Simulation summary

Be2PN3 (Cmc21)
functional: G₀W₀@r²SCAN
minimum vertical band gap from one-shot GW with spin-orbit coupling: 7.33 eV
calculated direct QP gap minus fundamental QP gap (G_0W_0, SOC included): 0.14 eV

Sn2SeS (Pmc21), temperature: 300
functional: r²SCAN+rVV10
lattice thermal conductivity along the most conductive direction at 300 K (BTE, r2SCAN): 2.95 W/(m·K)
direction-averaged phonon thermal conductivity of the isotopically pure crystal at 300 K from the Boltzmann transport equation with r2SCAN: 1.81 W/(m·K)
proportion of heat-carrying phonon scattering due to four-phonon interactions in an r2SCAN BTE calculation at 300 K: 13.1 %
phonon mean-free-path at a normalised accumulated thermal conductivity of 0.5 at 300 K (Peierls–Boltzmann equation, r²SCAN): 13.2 nm
a-axis lattice thermal conductivity at 300 K (r2SCAN, phonon BTE): 2.95 W/(m·K)
κ_lat,b (300 K, BTE, r2SCAN): 1.29 W/(m·K)

CaSc2Se3 (Immm)
functional: DFT (PBEsol)
shear elastic modulus: 45 GPa
Young's modulus E: 112 GPa

Sc3InO2 (Pmmn), (1 0 1) facet
functional: r2SCAN meta-GGA
E_surf: 0.98 J/m^2

SrAl2O(BO3)2 (P6322)
functional: r2SCAN meta-GGA
density: 2.73 g/cc
cohesive energy per atom: 6.50 eV atom⁻¹

Li2Mn5O10 (P-1)
functional: Meep, on r²SCAN+U with the gap of HSE06
WGP ER (λ = 365 nm): 6.6 dB
WGP transmittance at 365 nm: 82 %

MgZn2O3 (Cmc21), temperature: 300
functional: Boltzmann equation in PET-MAD, on a structure that the potential relaxed and DFT didn't
average κ_L at 300 K (MLIP, BTE): 28.71 W/(m·K)
largest principal value of the lattice thermal conductivity tensor at 300 K (machine learning interatomic potential, phonon BTE): 34.13 W/(m·K)
LTC in the most thermally resistive direction at 300 K from the phonon Boltzmann equation with MLIP force constants: 19.02 W/(m·K)
highest-to-lowest directional ratio of lattice thermal conductivity κ_l at 300 K obtained by solving the BTE with a machine learning potential (MLP): 1.79
direction-averaged LTC in the isotopically pure limit at 300 K (MLP-based phonon BTE): 30.98 W/(m·K)
MLIP-BTE average phonon linewidth normalized by frequency at 300 K: 0.77 %

Ge7P16Se7 (Pm)
functional: r²SCAN+rVV10
ΔH_f: -0.09 eV atom⁻¹